Computed values

formula; symmetry; functional; valence-band separation E_v1 − E_v2 [eV]
Ba2GaSbS5; Cmc21; r²SCAN+rVV10; 0.08